Simulation summary

1. AlBNAs (P6̄m2): LDA (remark: without LO-TO splitting) highest Γ-point phonon frequency 959 cm-1
2. NbAg (Pmma): PET-OMAD-S (machine-learned potential) V/N 17.0 Å3/atom